Calculated properties

GaAlS$_3$ (R3c, No. 161) by DFT (r2SCAN) → mean atomic volume 17.7 Å³/atom
Ti$_3$GaC (Cmcm, No. 63) by DFT-PBEsol → bulk modulus 158 GPa
MgSiO$_3$ (R32, No. 155) by G0W0+BSE → n(589 nm) with excitonic effects 1.749 [lab value: MgSiO3 (clinoenstatite): refractive index 1.654 (at 589 nm, single listed index)]
Ti$_2$IrAg (P4/mmm, No. 123) by rMS-RPBEl → enthalpy of formation -0.40 eV atom⁻¹